We ran MS2 on Hf2ZrIn3C6 in P2/m, No. 10 (remark: doubtful: it includes the strain energy of another functional's geometry) and found that its energy of mixing from ZrInC2 and HfInC2 in the P2/m structure is -2.096 meV/atom.